HNMe2 adsorbed on α-cristobalite SiO2(101) with 4.9 single silanols per nm², coverage 0.61 per nm², intact; r2SCAN+rVV10; net atoms-in-molecules (Bader) charge on the adsorbate: 0.12 e; VL shift upon adsorption: -0.48 eV
protonolysis reaction MoOF4(g) + HCOOH(g) → MoO(HCOO)F3(g) + HF(g); r2SCAN-D4 on a saddle from the learned potential OrbMol-v2 (remark: not checked against measurements; DFT didn't confirm this saddle); saddle-point electronic energy on the singlet PES relative to the reactant asymptote: -48.8 kJ mol⁻¹
the reaction SiCl3* → SiCl2* + Cl* on Sc/Si-terminated ScSi(010) (axes c < a < b); harmonic transition-state theory on RPBE//rev-vdW-DF2 (remark: the program warned about an electronic state; the saddle has no imaginary mode on a rigid slab; the barrier may be too low, as DFT didn't follow the whole path); base-10 logarithm of the forward reaction rate constant in s⁻¹ at 200 °C: 12.2; base-10 logarithm of the forward reaction rate constant in s⁻¹ at 300 °C: 12.2; base-10 logarithm of the forward reaction rate constant in s⁻¹ at 400 °C: 12.3; log10 of the reverse rate coefficient in s⁻¹ per surface site at 300 °C, for unit coverages of the reacting species: 2.0
tetragonal ZrO2 (P42/nmc) whose cation sites are 6.25% La and 6.25% Gd and whose O sites are 3.12% vacant for charge compensation, stress-free, one quasi-random Zr28La2Gd2O62 cell; r2SCAN+rVV10 (remark: this method missed its lab check; the polar phase is strongly distorted); relative energy with respect to the ferroelectric Pca2_1 phase: -33.7 meV per formula unit
the gas-phase reaction Li(Me-amd) + H2O → Li(OH) + HMe-amd, Me-amd: N,N'-dimethylacetamidinato; ωB97M-V//PBE0-D3(BJ) (remark: not checked against measurements); enthalpy change of the reaction at 298 K: 33.7 kJ mol⁻¹; Gibbs free energy of reaction at 298 K and 1 bar: 31 kJ mol⁻¹; Gibbs free energy of reaction at 500 K and 1 bar: 29 kJ mol⁻¹; Gibbs free energy of reaction at 700 K and 1 bar: 26 kJ mol⁻¹
zinc-blende Ge0.5Si0.5, W dopant on a Si site, ordered model, neutral, 2 unpaired electrons, 1e20 defects/cm³; HSE06 (partly with r2SCAN force constants) + T-matrix and Boltzmann transport (remark: the same calculation in r2SCAN missed its lab check; leaves out scattering by the defect's spin or reorientation; from a small supercell, whose images affect the defect strongly; the real, disordered material conducts heat much less well); LTC at 300 K with the defect modelled solely by its mass difference ΔM: 45.2 W/mK; lattice thermal conductivity κ_L at 300 K including only the force-constant perturbation of the defect: 62.9 W/mK
ditantalum nitride (P-31m), V_N–F complex, the lowest of the inequivalent N sites, F next to 4 Ta and 2 N, including the vacancy's formation, F taken from HF with release of H2, removed N referred to the pure element; PBEsol on rescaled r2SCAN geometries (remark: not checked against measurements); energy of solution ΔE_sol (ZPE not included): 5.39 eV; dissolution energy with r2SCAN zero-point correction: 5.37 eV
Sc-doped rocksalt AlN with 50% of the cation sites substituted, stress-free, one quasi-random Al24Sc24N48 cell; HSE06 on r2SCAN+rVV10 geometries (remark: not checked against measurements); VBO vs. wurtzite phase, anion-site alignment: 1.25 eV; E_CBM − E_CBM(wurtzite), aligned at the anions: -1.15 eV
N2_i molecule in a-In-Ga-Zn-O at an In:Ga:Zn atomic ratio of 2:1:2, at a site beside a void where it rests at charge 0 as an N2 molecule, with N bonded to no metal, and N bonded to Zn at 2.34 Å, Fermi level at the conduction band minimum, against N2 gas; DFT-r2SCAN (remark: a learned potential made the glass; not checked against measurements; without dispersion; one site in one model); charged-state formation energy (q = 0): 1.31 eV
carbon (Fd-3m), substitutional Ga, net spin 1 μB at charge 0 and 0 μB at charge -1; DFT-HSE06 (remark: the carrier changes its orbital on the way; such barriers missed their lab check, and real ones can be far lower); Marcus activation energy for hole capture by the defect in charge state -1: 0.64 eV
an O vacancy in amorphous InGaZnO4 of low density (5.24 g/cm³); DFT-r2SCAN (remark: a learned potential made the glass; probably too shallow; leaves out levels buried in the valence band); scatter (standard deviation) over sites of the occupied Kohn-Sham defect level, q = 0: 0.21 eV
nitrogen substituting for oxygen in amorphous indium gallium zinc oxide (In:Ga:Zn = 3:1:1), at an O site originally bonded to In at 2.03 Å, In at 2.06 Å, In at 2.09 Å; DFT-r2SCAN (remark: a learned potential made the glass; not checked against measurements, and a related check on crystals missed; one site in one model); reaction energy E_r for occupying the vacant O site from ½N2 (charge state going from 0 to -1, electron chemical potential at the CBM, negative if downhill): 1.58 eV; reaction energy E_r for occupying the vacant O site from ½N2 (charge state going from +2 to -1, electron chemical potential at the CBM, negative if downhill): 2.10 eV
gas-phase ligand exchange between MoO2Cl2 and Si2H6 to form MoH(O)2Cl and SiH3SiH2Cl; transition-state theory with Eckart tunneling on PBE0-D3(BJ)//ωB97X-D3(BJ) (remark: not checked against measurements); log₁₀ of the second-order rate constant (cm³ molecule⁻¹ s⁻¹) in the infinite-pressure limit at 100 °C: -28.5; log₁₀ of the second-order rate constant (cm³ molecule⁻¹ s⁻¹) in the infinite-pressure limit at 200 °C: -25.5; log₁₀ of the second-order rate constant (cm³ molecule⁻¹ s⁻¹) in the infinite-pressure limit at 300 °C: -23.6; log₁₀ of the second-order rate constant (cm³ molecule⁻¹ s⁻¹) in the infinite-pressure limit at 400 °C: -22.1
Si(100)-p(2×2) (bare surface, buckled dimers), reaction Si2H6 → SiH2(SiH3)* + H*, 1.18 nm² cell, gas at 10 Pa; transition-state theory on rev-vdW-DF2//r2SCAN+rVV10 (remark: this method missed its lab check on sticking probabilities; a lower path may exist; the product can fall back, so it assumes a further step that takes 1 s); log10 of the net turnover frequency in s⁻¹ at 150 °C, neglecting competing reactions: 4.3; log10 of the net turnover frequency in s⁻¹ at 250 °C, neglecting competing reactions: 3.7; log10 of the net turnover frequency in s⁻¹ at 350 °C, neglecting competing reactions: 2.9; log10 of the net turnover frequency in s⁻¹ at 450 °C, neglecting competing reactions: 1.2
O + Ar system (two neutral atoms in free space), lowest electronic state found, relative to the separate atoms; scalar-relativistic MP2 (remark: not checked against measurements); energy relative to the separated atoms at R = 0.8 Å: 73.75 eV; energy relative to the separated atoms at R = 0.9 Å: 41.40 eV; energy relative to the separated atoms at R = 1 Å: 23.36 eV; energy relative to the separated atoms at R = 1.1 Å: 13.30 eV; energy relative to the separated atoms at R = 1.2 Å: 7.721 eV; energy relative to the separated atoms at R = 1.3 Å: 4.676 eV
bare W(110) versus amorphous Si3N4 with 4.3 NH2 and 4.3 NH per nm², initial uptake of Mo(C6H6)2 after the inhibitor aniline (100 Pa; a full layer wherever it stays), precursor at 10 Pa; transition-state theory on optB88-vdW//r2SCAN+rVV10 (no better than guessing on published processes) (remark: r2SCAN+rVV10 missed its lab check on sticking probabilities; first steps on ideal surfaces, not a film's selectivity; one patch of a glass that a learned potential made; the limits are for a further step that takes 1 s or no time; the slab has a lower form; this approach missed its lab check on selectivity; uptake on Si3N4 may be too low; uptake on W(110) is rough); lower bound on log10(r_uptake on W(110) / r_uptake on Si3N4) at 150 °C: 6.2; lower bound on log10(r_uptake on W(110) / r_uptake on Si3N4) at 250 °C: 5.1; lower bound on log10(r_uptake on W(110) / r_uptake on Si3N4) at 350 °C: 4.4; upper limit of the common logarithm of the uptake rate on W(110) divided by that on Si3N4, 150 °C: 8.7; upper limit of the common logarithm of the uptake rate on W(110) divided by that on Si3N4, 250 °C: 7.0; upper limit of the common logarithm of the uptake rate on W(110) divided by that on Si3N4, 350 °C: 5.8
CH3CH(CH3)CH2CH(CH3)CH3(ads) → CH3CH(CH3)CH2C(CH3)CH3(ads) + H(ads) on the Ru(10-11) surface; rev-vdW-DF2 (remark: not checked against measurements); reaction energy with each species adsorbed separately: -0.07 eV
TeOCl + Cl⁺ + 2e⁻ channel in the electron ionization of gas-phase TeOCl2; PBE0-D3(BJ)//ωB97X-D3(BJ) (remark: not checked against measurements); thermochemical threshold E_th(0 K): 15.59 eV
gaseous ReOCl3, name: trichlorooxorhenium; ωB97M-V//ωB97X-D3(BJ); energy of the optimised cation relative to the vertically ionised molecule: -0.36 eV; energy of the relaxed anion relative to the anion at the neutral geometry: -0.38 eV
one Ti adatom on freestanding intact graphene with the in-plane lattice expanded by 2% biaxially; RPBE on r2SCAN+rVV10 geometries (remark: not checked against measurements; assumes that the spin changes freely); out-of-plane migration barrier through the layer from the landing site: 6.11 eV
gaseous Ru(CO)3(PH3), name: tricarbonyl(phosphine)ruthenium; binary-encounter-Bethe (BEB) theory on Hartree-Fock orbitals with an ωB97M-V threshold (remark: not checked against measurements; Hartree-Fock's electronic state may differ from DFT's); total cross section for ionization by electron impact at 50 eV: 16.2 Å²; total cross section for ionization by electron impact at 70 eV: 17.5 Å²; total cross section for ionization by electron impact at 100 eV: 17.5 Å²; total cross section for ionization by electron impact at 200 eV: 14.5 Å²; total cross section for ionization by electron impact at 500 eV: 8.82 Å²; total cross section for ionization by electron impact at 1000 eV: 5.43 Å²
β-gallium oxide, interstitial S atom, in the lowest form on its migration path; DFT-HSE06 (remark: a rival form or path lies close; not checked against measurements); minimum principal component of the elastic dipole tensor for q = 0 (positive = expansive): 18.6 eV; middle principal value of the elastic dipole tensor P_ij at q = 0 (positive = expands the crystal): 21.2 eV; P_1 in the 0 charge state (elastic dipole principal values ordered P_1 ≥ P_2 ≥ P_3, positive for dilatation of the crystal): 29.9 eV
amorphous In-Zn mixed oxide with a molar In-to-Zn ratio of 1:5, In atom (bonded to 5 O; 3.74 Å from the defect) at an O vacancy holding two H (charge +2; as one H on metal and a hydroxyl; the missing O was bonded to 1 In and 3 Zn; nearest metals Zn at 1.9 Å, Zn at 2.2 Å, In at 2.3 Å, Zn at 2.8 Å and Zn at 3.1 Å); DFT-r2SCAN (remark: not checked against measurements; a learned potential made the glass; without the cell's charged background, about 0.2 eV higher per unit of positive charge; with the core hole its sign may differ); initial-state ΔBE(In 1s) vs. the In mean in the defect-free film: 0.60 eV; initial-state In 1s core-level binding energy shift relative to the same atom in the defect-free structure: 0.01 eV
Al substituting for Co at the symmetric Σ3 [1-10] tilt grain boundary with (112) boundary plane in fluorite CoSi2, one solute atom per 1.04 nm²; DFT-PBEsol (remark: not checked against measurements; the fracture surfaces are metastable); Rice-Wang change in work of separation per solute atom, solute left in its as-cleaved position (negative if embrittling): -2.05 eV